compound & symmetry & method & result & experiment \\
\hline
ThRu & Pm$\bar{3}$m, no. 221 & r²SCAN & density 12.37 g cm⁻³; E$_{coh}$ 6.45 eV per atom; Fermi-level density of states 0.311 per eV per atom & - \\
SrMg$_{7}$P & I4mm, no. 107 & GGA-PBEsol & density 2.29 g cm⁻³; Fermi-level density of states 0.38 per eV per atom & - \\
Li$_{2}$Ni$_{3}$Si & P$\bar{3}$m1, no. 164 & GGA-PBE & density 5.63 g cm⁻³; decomposition energy (negative if stable) 26 meV per atom; E$_{coh}$ 4.00 eV per atom; Fermi-level density of states 0.70 per eV per atom & - \\
Hg$_{3}$SiSe$_{2}$F$_{6}$ & P$\bar{3}$m1, no. 164 & r2SCAN+D4 & density 6.93 g cm⁻³ & - \\
beta-SnS & - & vdW-DF-cx & density 5.37 g cm⁻³ & SnS (herzenbergite, Pnma): density 5.22 g/cm³ \\
NaBeBr$_{3}$ & C2/c, no. 15 & r2SCAN+rVV10 & density 3.52 g cm⁻³; decomposition energy (negative if stable) 23 meV per atom; E$_{coh}$ 3.27 eV per atom & - \\
AgGa(SeO$_{3}$)$_{2}$ & P$\bar{3}$m1, no. 164 & r²SCAN & density 4.50 g cm⁻³; decomposition energy (negative if stable) 65 meV per atom; E$_{coh}$ 3.76 eV per atom & - \\
RbLiHfSe3 & Cmcm & r²SCAN & density 5.46 g cm⁻³; decomposition energy (negative if stable) 6 meV per atom; E$_{coh}$ 4.27 eV per atom & - \\